| Formula | Symmetry | experiment | Theory | Remark | Energy of formation [eV per atom] |
|---|---|---|---|---|---|
| orthorhombic intermetallic Lu<sub>9</sub>ZnGa<sub>2</sub> | Cmmm | - | optPBE-vdW | doubtful: it includes the strain energy of another functional's geometry | -0.22 |
| cubic intermetallic VNbFe<sub>4</sub> | F-43m | - | rMS-RPBEl | doubtful | -0.11 |
| NaBeSb | P4/nmm | - | DFT-PBEsol | - | -0.15 |
| orthorhombic Ge<sub>2</sub>AsP | Amm2 | - | BEEF-vdW | doubtful: it includes the strain energy of another functional's geometry | 0.11 |
| orthorhombic intermetallic CaMg<sub>2</sub>Ir | Cmcm | - | SCAN+rVV10 | doubtful: it includes the strain energy of another functional's geometry | -0.42 |
| orthorhombic intermetallic Ru<sub>6</sub>Rh<sub>6</sub>CuNi<sub>3</sub> | Fmm2 | - | SevenNet-l3i5 (machine-learned potential) | - | 0.07 |
| monoclinic hafnium chromium nitride HfCr<sub>2</sub>N | Cm | - | DFT-r2SCAN | doubtful | -0.45 |
| Ni4AuIn | C2/m | - | DFT-PBEsol | - | -0.02 |
| ZrNb2MoS8 | P3m1 | - | DFT (LDA) | doubtful: it includes the strain energy of another functional's geometry | -1.39 |
| MoAg | Pmma | - | DFT-HSE06 | doubtful: it includes the strain energy of another functional's geometry | 0.63 |
| orthorhombic vanadium monocarbide | Cmcm | VC (Fm-3m): formation enthalpy = -102.6 kJ/mol (298 K) | AM05 | doubtful: it includes the strain energy of another functional's geometry | -0.09 |
| monoclinic strontium cadmium fluoride SrCd<sub>2</sub>F<sub>6</sub> | C2/m | - | BEEF-vdW | doubtful: it includes the strain energy of another functional's geometry | -2.86 |
| rhombohedral In<sub>2</sub>Al<sub>3</sub>NSb<sub>4</sub> | R3m | - | MACE-MPA-0 (machine-learned potential) | - | 0.02 |
| orthorhombic intermetallic Mo<sub>2</sub>RhCu<sub>5</sub> | Amm2 | - | DFT-r2SCAN | - | 0.26 |
| tetragonal cadmium tin sulfide CdSn<sub>4</sub>S<sub>5</sub> | I4/mmm | - | PET-MAD-S 1.6 (machine-learned potential) | - | -0.50 |
| tetragonal intermetallic AlZr<sub>4</sub>In<sub>5</sub> | P4/mmm | - | DFT-HSE06 | doubtful: it includes the strain energy of another functional's geometry | -0.27 |